{"formula": "TaRhCoZn", "sg": "I-4m2", "xc": "PET-OMat-S (machine-learned potential)", "remark": "without LO-TO splitting", "ω_max(Γ) [cm⁻¹]": 209}
{"formula": "Mn₅Co₆Si", "sg": "Immm", "xc": "PBEsol", "remark": "without LO-TO splitting", "ω_max(Γ) [cm⁻¹]": 335}
{"formula": "BaMgPdAl", "sg": "R3m", "xc": "MACE-MPA-0 (machine-learned potential)", "remark": "without LO-TO splitting", "ω_max(Γ) [cm⁻¹]": 280}
{"formula": "BaMg₂AgGa", "sg": "I4mm", "xc": "PBEsol", "remark": "without LO-TO splitting", "ω_max(Γ) [cm⁻¹]": 225}
{"formula": "Mn₂Fe₃Pd₃Ni₂", "sg": "P4mm", "xc": "SevenNet-0 (machine-learned potential)", "remark": "not the ground state; doubtful: it relaxed to a cell whose proportions differ from the given one's by over 8%; without LO-TO splitting", "ω_max(Γ) [cm⁻¹]": 316}
{"formula": "CaMg₂PBi", "sg": "P3m1", "xc": "PBEsol", "remark": "without LO-TO splitting", "ω_max(Γ) [cm⁻¹]": 291}
{"formula": "Zr2AgAl2", "sg": "P4/mbm", "xc": "EAM (force field)", "remark": "doubtful: it relaxed to a cell whose proportions differ from the given one's by over 8%; without LO-TO splitting", "ω_max(Γ) [cm⁻¹]": 328}
{"formula": "Zr₂Co₂Al", "sg": "P4/mbm", "xc": "PBEsol", "remark": "without LO-TO splitting", "ω_max(Γ) [cm⁻¹]": 274}
{"formula": "Cd4HgS4Se", "sg": "Imm2", "xc": "PET-MAD-S 1.6 (machine-learned potential)", "remark": "without LO-TO splitting", "ω_max(Γ) [cm⁻¹]": 282}
{"formula": "La2WMoC3", "sg": "Cm", "xc": "PET-OMAD-S (machine-learned potential)", "remark": "without LO-TO splitting", "ω_max(Γ) [cm⁻¹]": 698}
{"formula": "SrAg₂GaS₄", "sg": "I-42m", "xc": "MACE-MPA-0 (machine-learned potential)", "remark": "without LO-TO splitting", "ω_max(Γ) [cm⁻¹]": 309}
{"formula": "Sc₃Co₂Si₄", "sg": "C2/m", "xc": "MACE-MPA-0 (machine-learned potential)", "remark": "without LO-TO splitting", "ω_max(Γ) [cm⁻¹]": 414}
{"formula": "CaVGe₃", "sg": "P6₃/mmc", "xc": "PET-OMAD-S (machine-learned potential)", "remark": "without LO-TO splitting", "ω_max(Γ) [cm⁻¹]": 302}
{"formula": "Li₂IrCl₆", "sg": "R-3", "xc": "rVV10", "remark": "without LO-TO splitting", "ω_max(Γ) [cm⁻¹]": 320}
{"formula": "Sc₃NiAl₅", "sg": "P-62m", "xc": "SevenNet-l3i5 (machine-learned potential)", "remark": "without LO-TO splitting", "ω_max(Γ) [cm⁻¹]": 319}
{"formula": "AuSnSb₂", "sg": "I-42d", "xc": "PBEsol", "remark": "without LO-TO splitting", "ω_max(Γ) [cm⁻¹]": 169}
{"formula": "Sc₄Cu₂ZnAl", "sg": "R-3m", "xc": "PBEsol", "remark": "without LO-TO splitting", "ω_max(Γ) [cm⁻¹]": 309}
{"formula": "PdNi₃", "sg": "P4/mmm", "xc": "MEAM (force field)", "remark": "without LO-TO splitting", "ω_max(Γ) [cm⁻¹]": 290}
{"formula": "Ba₂CuZn", "sg": "Amm2", "xc": "PBEsol", "remark": "without LO-TO splitting", "ω_max(Γ) [cm⁻¹]": 149}
{"formula": "ThSe2Cl2", "sg": "C2/m", "xc": "rVV10", "remark": "without LO-TO splitting", "ω_max(Γ) [cm⁻¹]": 264}
{"formula": "Mo₅Al₃", "sg": "I4/mcm", "xc": "PET-MAD-S 1.6 (machine-learned potential)", "remark": "without LO-TO splitting", "ω_max(Γ) [cm⁻¹]": 568}
{"formula": "Ru2CoNiAl4", "sg": "I4/mmm", "xc": "PBEsol", "remark": "without LO-TO splitting", "ω_max(Γ) [cm⁻¹]": 375}
{"formula": "Sc3GeS2", "sg": "Immm", "xc": "PBEsol", "remark": "without LO-TO splitting", "ω_max(Γ) [cm⁻¹]": 311}
{"formula": "BaRuIrGe₂", "sg": "I-4m2", "xc": "PET-OMat-S (machine-learned potential)", "remark": "without LO-TO splitting", "ω_max(Γ) [cm⁻¹]": 257}
{"formula": "Cr₃Pd₂", "sg": "I4/mmm", "xc": "PBEsol", "remark": "without LO-TO splitting", "ω_max(Γ) [cm⁻¹]": 325}
{"formula": "CuCoS₂", "sg": "R-3m", "xc": "MACE-MPA-0 (machine-learned potential)", "remark": "without LO-TO splitting", "ω_max(Γ) [cm⁻¹]": 355}
{"formula": "GeSbSe", "sg": "C2/m", "xc": "MACE-MPA-0+D3(BJ) (machine-learned potential)", "remark": "without LO-TO splitting", "ω_max(Γ) [cm⁻¹]": 247}
{"formula": "Sc₂Zr₂N₃", "sg": "C2/m", "xc": "PBEsol", "remark": "without LO-TO splitting", "ω_max(Γ) [cm⁻¹]": 553}
{"formula": "Na2LiCoH6", "sg": "P-3m1", "xc": "MACE-MPA-0 (machine-learned potential)", "remark": "without LO-TO splitting", "ω_max(Γ) [cm⁻¹]": 1782}
{"formula": "ScZr5N6", "sg": "C2/m", "xc": "PBEsol", "remark": "without LO-TO splitting", "ω_max(Γ) [cm⁻¹]": 525}
{"formula": "Hf₂B₃", "sg": "Cmcm", "xc": "PBEsol", "remark": "without LO-TO splitting", "ω_max(Γ) [cm⁻¹]": 791}
{"formula": "Ca4PBr5", "sg": "C2/m", "xc": "PBEsol", "remark": "without LO-TO splitting", "ω_max(Γ) [cm⁻¹]": 280}